Calculated properties

[HSE06 hybrid DFT] sanguite (KCuCl3): maximum absolute local magnetic moment on Cu (atomic-sphere integration) = 0.66 μ_B